DFT results

undercoordinated C atom with three Si neighbours near the interface of 4H-SiC/SiO$_2$ on the polar faces of the 4H-SiC, 0.8 Å into the 4H-SiC from interface 2, the C face, (000-1), of 4H-SiC against SiO2, total charge 0, reaction: C• + NH3 → C-NH2 + H by RPBE (remark: one path at one site in one model; not checked against measurements) => energy of the initial state relative to the neutral dangling bond alone and NH3 in the gas 1.78 eV, energy of the transition state relative to the neutral dangling bond alone and NH3 in the gas 3.50 eV, energy of the final state relative to the neutral dangling bond alone and NH3 in the gas 2.83 eV